DFT results

Q: What does DD-PBE0 on HSE06 geometries give for Al on Zr's site next to N on O's site in HfZrO4 (Pc) (polar orthorhombic phase, Hf and Zr in alternate (001) planes, charge -1, spin 1/2, on the O site with 1 Hf and 2 Zr at a mean 2.11 Å, about C1 symmetry)?
A: The net spin on all the Al atoms is 0.00 electrons, the net spin on all the Hf atoms is 0.00 electrons, the net spin on all the N atoms is 0.86 electrons, the net spin on all the O atoms is 0.15 electrons and the net spin on all the Zr atoms is -0.01 electrons.

Q: What does PBEsol on HSE06 geometries give for an O interstitial neighboring a Ga atom occupying an Al lattice site in corundum (Al₂O₃) (charge -1, spin 1/2, about C1 symmetry) (remark: this charge is never the stable one)?
A: The net spin on all the Al atoms is -0.01 electrons, the net spin on all the Ga atoms is 0.01 electrons and the net spin on all the O atoms is 1.00 electrons.

Q: What does DD-PBE0 on HSE06 geometries give for a P atom occupying a Ge lattice site neighboring an Al atom occupying a Ge lattice site in α-quartz GeO₂ (charge +1, spin 1/2, about C1 symmetry) (remark: HSE06, which gave the structure, may spread the hole too far)?
A: The net spin on all the Al atoms is -0.01 electrons, the net spin on all the Ge atoms is -0.01 electrons, the net spin on all the O atoms is 1.02 electrons and the net spin on all the P atoms is 0.00 electrons.

Q: What does PBEsol on HSE06 geometries give for a vacant N site neighboring a S atom occupying a N lattice site in wurtzite AlN (charge -1, spin 1/2, about C1 symmetry)?
A: The net spin on all the Al atoms is 0.70 electrons, the net spin on all the N atoms is 0.28 electrons and the net spin on all the S atoms is 0.01 electrons.

Q: What does DD-PBE0 on HSE06 geometries give for Al on Si's site next to Si on N's site in β-Si3N4 (P63/m) (charge +1, spin 1/2, on the N site with 3 Si at a mean 1.73 Å, about C1 symmetry) (remark: this charge is never the stable one)?
A: The net spin on all the Al atoms is 0.10 electrons, the net spin on all the N atoms is 0.32 electrons and the net spin on all the Si atoms is 0.58 electrons.

Q: What does PBEsol on HSE06 geometries give for a N atom occupying an O lattice site neighboring an Al atom occupying a La lattice site in hexagonal La₂O₃ (charge +2, spin 1/2, on the O site with 4 La at a mean 2.39 Å, about C1 symmetry)?
A: The net spin on all the Al atoms is 0.01 electrons, the net spin on all the La atoms is 0.03 electrons, the net spin on all the N atoms is 0.61 electrons and the net spin on all the O atoms is 0.35 electrons.

Task: estimate the HSE06 result for a Ti atom occupying a Hf lattice site neighboring an Al atom occupying a Hf lattice site in orthorhombic HfO₂ (Pca2₁) (charge 0, spin 1/2, about C1 symmetry) (remark: a lower, rearranged state exists; the electron may be partly the host's own).
Answer: net spin on all the Al atoms -0.01 electrons, net spin on all the Hf atoms -0.01 electrons, net spin on all the O atoms 1.03 electrons and net spin on all the Ti atoms -0.01 electrons

Task: estimate the r2SCAN on HSE06 geometries result for Al on B's site next to Si on B's site in h-BN (P63/mmc) (at the measured lattice, charge 0, spin 1/2, about C1 symmetry).
Answer: net spin on all the Al atoms 0.00 electrons, net spin on all the B atoms 0.10 electrons, net spin on all the N atoms 0.31 electrons and net spin on all the Si atoms 0.58 electrons